| Compound | Space group | System | lab value | Method | Remark | Result |
|---|---|---|---|---|---|---|
| BiRhWO6 | P3 | - | - | r2SCAN | - | formation energy from the elements -1.6 eV/atom |
| KCa5Sb3 | P4/nmm | - | - | r²SCAN+rVV10 | - | ⟨γ⟩_Wulff 0.48 J m-2; Wulff area fraction of the main facet family 45 %; ECS flatness 1.77; elongation of the equilibrium morphology 1; sphericity of the equilibrium crystal shape 0.87; formation energy of a 5-nanometer particle -0.829 eV/atom |
| hexagonal Ga2S3 | - | - | Ga2S3 (Cc): band gap = 3.2 eV; Ga2S3 (α, monoclinic, Cc): optical gap = 3.44 eV | HSE06 | - | theoretical E_g (direct) 2.93 eV; theoretical band gap in the presence of spin-orbit coupling 2.93 eV |
| Ni2Pt2B | P63/mmc | - | - | r2SCAN | - | formation energy from the elements -0.1 eV/atom |
| PdSi | I4/mmm | - | PdSi (Pnma): formation enthalpy = -54 kJ/mol, or -0.28 eV/atom | r2SCAN | - | formation energy from the elements -0.2 eV/atom |
| Ag4HgGe2S7 | Cc | - | - | the study of doping limits (r²SCAN, against HSE06's band edges) | - | n-type Fermi-level pinning position below the conduction band edge 0.52 eV; VBM-referenced Fermi energy at the hole-doping limit 0.48 eV; larger of the n-type and p-type doping limits 0.52 eV |
| GdBiV5O14(AsO4) | C2 | - | - | r2SCAN | the magnetic order is undecided | magnetic moment 0.3 μB per atom |
| TiV2Ru2 | I4/mmm | (103) surface | - | r2SCAN | - | surface energy 2.8 J m-2 |